{"formula": "diamond cubic Si", "sg": "Fd-3m", "case": "complex formed by Pt at a substitutional site and interstitial Si, net spin 1 μB at charge +1 and 0 μB at charge 0", "xc": "DD-r2SCAN", "remark": "it has rearranged away from the named sites; such values missed their lab check", "Eem for electron capture at q = +1 (vertical, if radiative) [eV]": 1.02, "E_opt (vertical), hole photoionization to the valence band from charge +1 [eV]": 0.13}
{"formula": "4H-CSi", "case": "complex formed by a substitutional Be impurity at the Si site and a substitutional Cl impurity at the C site, on the hexagonal site of C and the quasi-cubic site of Si, net spin 0 μB at charge +1 and 1 μB at charge 0, in a metastable form at charge +1", "xc": "HSE06", "remark": "depends on the cell's size; such energies were too low in their lab check", "Eem for electron capture at q = +1 (vertical, if radiative) [eV]": 0.15, "E_abs for electron photoemission to the conduction band from q = 0 (vertical) [eV]": 1.27, "vertical photoluminescence energy for hole capture at charge 0 [eV]": 1.87, "E_opt (vertical), hole photoionization to the valence band from charge +1 [eV]": 2.99}
{"formula": "monoclinic HfO2", "sg": "P21/c", "case": "C on O's site next to La on Hf's site, on the O site with 3 Hf neighbours at a mean 2.08 Å, net spin 0 μB at charge +3 and 1 μB at charge +2", "xc": "HISS", "remark": "it has rearranged away from the named sites; such values missed their lab check", "Eem for electron capture at q = +3 (vertical, if radiative) [eV]": 1.56, "E_abs for electron photoemission to the conduction band from q = +2 (vertical) [eV]": 4.65}
{"formula": "rutile TiO2", "sg": "P42/mnm", "case": "Pd on Ti's site, net spin 0 μB at charge 0 and 1 μB at charge -1", "xc": "HISS", "remark": "depends on the cell's size; the host also self-traps holes; such values missed their lab check", "vertical photoluminescence energy for hole capture at charge -1 [eV]": 1.06, "E_opt (vertical), hole photoionization to the valence band from charge 0 [eV]": 3.34}
{"formula": "monoclinic O2Zr", "sg": "P2_1/c", "case": "substitutional As impurity at the O site, on the O site with 4 Zr neighbours at a mean 2.21 Å, net spin 0 μB at charge +5 and 1 μB at charge +4, in a metastable form at charge +5", "xc": "HISS", "remark": "it has rearranged away from the named sites; one charge is never the lowest (negative U); an unsure charge correction; such values missed their lab check", "Eem for electron capture at q = +5 (vertical, if radiative) [eV]": 0.86, "E_abs for electron photoemission to the conduction band from q = +4 (vertical) [eV]": 5.71}
{"formula": "wurtzite GaN", "sg": "P6_3mc", "case": "complex formed by a substitutional Al impurity at the Ga site and the H interstitial, net spin 1 μB at charge 0 and 0 μB at charge -1", "xc": "HISS", "remark": "one charge is never the lowest (negative U); the pair isn't bound at some charges; such values missed their lab check", "Eem for electron capture at q = 0 (vertical, if radiative) [eV]": 0.51, "E_abs for electron photoemission to the conduction band from q = -1 (vertical) [eV]": 2.89, "vertical photoluminescence energy for hole capture at charge -1 [eV]": 1.17, "E_opt (vertical), hole photoionization to the valence band from charge 0 [eV]": 3.55}
{"formula": "indium gallium zinc oxide InGaZnO4", "sg": "P2/m", "case": "complex formed by a substitutional Sn impurity at the Ga site and a Ga vacancy, with its cations ordered, net spin 1 μB at charge +1 and 2 μB at charge 0, in a metastable form at charge +1", "xc": "HISS", "remark": "may be a broken-symmetry spin state; one charge is never the lowest (negative U); the spin is unsure; such values missed their lab check", "Eem for electron capture at q = +1 (vertical, if radiative) [eV]": 1.51, "E_abs for electron photoemission to the conduction band from q = 0 (vertical) [eV]": 4.01, "E_opt (vertical), hole photoionization to the valence band from charge +1 [eV]": 2.53}
{"formula": "beta-Si3N4", "sg": "P63/m", "case": "vacancy of Si next to interstitial H, net spin 0 μB at charge -1 and 1 μB at charge -2, in a metastable form at charge -2", "xc": "HSE06", "remark": "a lower electronic state was found; one charge is never the lowest (negative U); such energies were too low in their lab check", "Eem for electron capture at q = -1 (vertical, if radiative) [eV]": 0.08, "E_abs for electron photoemission to the conduction band from q = -2 (vertical) [eV]": 5.58, "vertical photoluminescence energy for hole capture at charge -2 [eV]": 0.18, "E_opt (vertical), hole photoionization to the valence band from charge -1 [eV]": 5.69}
{"formula": "cubic O3Y2", "sg": "Ia-3", "case": "substitutional Ti impurity at the Y site, on the Y site with 6 O neighbours at a mean 2.28 Å, net spin 0 μB at charge +1 and 1 μB at charge 0", "xc": "DD-r2SCAN", "remark": "the host also self-traps holes; such values missed their lab check", "vertical photoluminescence energy for hole capture at charge 0 [eV]": 2.84, "E_opt (vertical), hole photoionization to the valence band from charge +1 [eV]": 5.49}
{"formula": "alpha-quartz SiO2", "sg": "P3221", "case": "Ge on Si's site next to interstitial H, net spin 1 μB at charge 0 and 0 μB at charge -1", "xc": "r2SCAN", "remark": "it has rearranged away from the named sites; one charge is never the lowest (negative U); such energies were too low in their lab check", "Eem for electron capture at q = 0 (vertical, if radiative) [eV]": 1.18, "E_abs for electron photoemission to the conduction band from q = -1 (vertical) [eV]": 4.45, "vertical photoluminescence energy for hole capture at charge -1 [eV]": 2.15, "E_opt (vertical), hole photoionization to the valence band from charge 0 [eV]": 5.43}
{"formula": "wurtzite AlN", "sg": "P6_3mc", "case": "substitutional Sb impurity at the N site, net spin 1 μB at charge +5 and 0 μB at charge +4, in a metastable form at charge +4", "xc": "HSE06", "remark": "one charge is never the lowest (negative U); the spin is unsure; an unsure charge correction; such energies were too low in their lab check", "Eem for electron capture at q = +5 (vertical, if radiative) [eV]": 3.57, "E_opt (vertical), hole photoionization to the valence band from charge +5 [eV]": 2.02}
{"formula": "zinc blende GaP", "case": "substitutional Sn impurity at the P site, net spin 2 μB at charge +1 and 1 μB at charge 0", "xc": "HISS", "remark": "the spin is unsure; such values missed their lab check", "Eem for electron capture at q = +1 (vertical, if radiative) [eV]": 1.93, "E_abs for electron photoemission to the conduction band from q = 0 (vertical) [eV]": 2.45, "vertical photoluminescence energy for hole capture at charge 0 [eV]": 0.09, "E_opt (vertical), hole photoionization to the valence band from charge +1 [eV]": 0.61}